## S3Zn2 (Pmn2_1)
r2SCAN+rVV10 results
magnetization M: 0.0 μB per atom

## SrAg2F8 (P4/mcc)
DFT (r2SCAN) results
enthalpy of formation: -2.1 eV per atom